Simulation summary

formula  symmetry  system  theory  result
monoclinic HfSSe  P2/m  two-dimensional structure, 4 layers  MS2  calculated minimum direct band gap 0.753 eV
W2SSe3  P3m1  Bi substituting for W (next to 3 S and 3 Se), 1 in 8  r2SCAN+D3(BJ)  calculated maximum bandgap in the neighbourhood of the Fermi energy 0.277 eV; calculated occupied-unoccupied gap 0.000 eV